formula	symmetry	system	theory	result
CuAu-ordered AlGaN2	-	temperature: 300, carriers: electrons, doping: 19	r²SCAN	longitudinal modulus used as AMSET input 366 GPa
VSr3O6	#36	-	r2SCAN, with HSE06's ε∞	highest zone-centre phonon wavenumber with the longitudinal-optical (LO) correction 863 cm⁻¹